With MACE-MPA-0 (machine-learned potential), we obtain for ZrSi5N8 [Pm, monoclinic] a volume per atom of 12 A^3/atom. With PBE, we obtain for Sr2ScMnO5F [Pmmm, orthorhombic] (constrained to the Sr2GaMnO5F lattice) (remark: doubtful) a N(E) within ~0.2 eV of E_F of 0.086 states/eV per atom and a spin polarization near E_F of 97.58 %. Calculations on TaMoS2Te2 [P3m1] with rVV10 yield a calculated band gap of 0.0 eV. With SevenNet-l3i5 (machine-learned potential), we obtain for Ni7AuIn4 [P2/m, monoclinic] (shear strain of +4.5% between the [100] and [010] directions) an E_strain of 1.438 meV atom⁻¹ and a shear stress σ_s of 0.714 GPa. Calculations on shandite Ni3Pb2S2 (+3% (0001) biaxial strain) with r2SCAN yield a lattice constant a of 5.795 Å, a c of 13.31 Å, a density of 8.425 g/cm³, an average nearest-neighbour interatomic distance of 2.358 Å, a shortest center-to-vertex distance in the S coordination polyhedron of 2.166 Å and a maximum distance from S to its first-shell neighbors of 2.166 Å. When unstrained Ni3Pb2S2 (shandite (β), R-3m) is measured, a = 5.576, c = 13.658 Å (298 K). When unstrained Ni3Pb2S2 (β, shandite, R-3m) is measured, the density is 8.867 g/cm³ (X-ray). With PBEsol, we obtain for NaScHf2O6 [Pmm2, orthorhombic] an electron effective mass of 0.79 mₑ. With PBE, we obtain for NiPdSi2 [P2_1/m, monoclinic] a formation energy from the elements of -0.5 eV/atom. With PBE, we obtain for tungsten triselenide (WSe3) [Pm-3m, cubic] a volume per atom of 30 A^3/atom. With PBEsol, we obtain for 2H-gallium(III) phosphide (constrained to the AlP lattice) a K_0 of 79 GPa. As measured, unstrained GaP (F-43m) has a bulk modulus of 89.3 GPa. With rigid-ion Morse (force field), we obtain for ordered Mg0.75Zn0.25O [C2/m, monoclinic] (+1.5% (001) biaxial strain) an E_strain of 4.270 meV atom⁻¹ and an average in-plane stress (tensile positive) of 4.707 GPa. With rSCAN, we obtain for IrMoO5 [Amm2] (+1.2% biaxial strain in the (001) plane) a N(E) within ~0.2 eV of E_F of 0.260 states/eV per atom. With GFN1-xTB (tight binding), we obtain for CSi5N8 [I-4, tetragonal] a calculated minimum vertical band gap of 3.190 eV.